Crystal  Symmetry  Method  Elastic shear modulus [GPa]  Tensile modulus [GPa]
NaAgBeSiS4  I-4  r2SCAN  21  57
Bi₃Te₂Se  P3̄m1  r2SCAN+D4  17  43
indium aluminum arsenide (InAl₂As₃)  Cc  r2SCAN+rVV10  39  98
Y4AlN3  P63/mmc  r2SCAN+rVV10  84  206
Pt6Al3Ge2Si  P21  r2SCAN  59  158
hafnium germanide (Hf₅Ge₃)  P6₃/mcm  r2SCAN  82  206
dzharkenite (FeSe₂)  -  r2SCAN+rVV10  112  261
LiAgAlBS₄  I4̄  r2SCAN  28  75